Computed values

Compound	Space group	Case	Theory	Remark	Result
wurtzite ZnO with 8.33% Ca on the cation sublattice	-	(0001)-oriented film at -2% biaxial strain, single Zn₄₄Ca₄O₄₈ special quasirandom structure	r2SCAN+rVV10	not checked against measurements	lattice constant a 3.206 Å; lattice constant c 5.330 Å
Rh grown pseudomorphically on monolayer MoS₂	-	3 ML	r2SCAN+rVV10	-	work function 4.57 eV; shortest distance from the first layer to substrate S 2.27 Å; Bader charge per atom of the first layer 0.14 e; magnitude of the top layer's Hirshfeld spin moment per atom 1.48 μB; top layer's d-band centre relative to the Fermi level -1.60 eV
oxygen vacancy (V_O) close to the interface between amorphous HfO₂ and amorphous InGaZn₄O₇	-	mixed Ga/Hf/Zn coordination (1/1/1), 0.6 Å inside a-InGaZn₄O₇ from interface 1	r2SCAN	one site in one model; shallow levels aren't counted; a nearby site is lower; a lower state of another sort isn't counted; includes a wider rearrangement of the stack; a lower structure may be missing	stable charge across the gap of amorphous InGaZn4O7 2 e
Hf-doped rocksalt Al₀.₆₇Sc₀.₃₃N with Hf on 6.25% of cation sites and charge-compensating cation vacancies on 2.08%	-	zero pressure, one Al₂₈Sc₁₆Hf₃N₄₈ SQS	PBEsol	not checked against measurements	lattice constant a 4.252 Å
intermediate in the aqueous cleavage of the Si-N bond of Si(OH)3-NHSiH3 (a cluster model of silicon nitride) by HF with HCl	-	3 further explicit waters, etchant at 1 mol/L, its parts already together, associative path; at this point: adduct	B3LYP-D4/C-PCM	-	Si-N distance (bond to the leaving group) 1.959 Å; Si-F distance (new bond) 1.703 Å; angle between the new bond and the bond to the leaving group 179 degrees
decomposition of adsorbed SiH₂(CH₃)₂ to adsorbed SiH₂CH₃ and adsorbed CH₃ on the Co(0001) surface	-	-	optB88-vdW//rev-vdW-DF2	not checked against measurements	reaction energy (each species adsorbed separately) -1.19 eV
monoclinic ZrHfO₄	Pc, No. 7	complex formed by a Hf-site vacancy and the H interstitial, polar orthorhombic phase, Hf and Zr in alternate (001) planes, charge -3, atom: O with 2 Zr at 2.04 to 2.16 Å and 1 Hf at 2.07 Å, 2.4 Å from the defect	PBEsol ΔSCF on r2SCAN geometries	such values missed their lab check	core-level O 1s binding-energy shift (relative to the same site in the perfect crystal) -1.12 eV; core-level O 1s binding-energy shift (relative to the mean over O's sites in the perfect crystal) -0.89 eV
Rb2Zn5Sb4	Cmcm	r2SCAN structure, axes b < a < c	LAK	without dispersion, so weakly bound layers or chains may lie too far apart; its Fermi surface is small, so slight doping could change this greatly; it has a gap, or nearly one, in some functional, so may be no metal	product ρλ of resistivity and mean free path (constant mean free path, along a) 968 ×10⁻¹⁶ Ω m²; product ρλ of resistivity and mean free path (constant mean free path, along b) 2120 ×10⁻¹⁶ Ω m²; product ρλ of resistivity and mean free path (constant mean free path, along c) 1610 ×10⁻¹⁶ Ω m²; product ρλ of resistivity and mean free path (constant mean free path, from the conductivity's mean over directions) 1410 ×10⁻¹⁶ Ω m²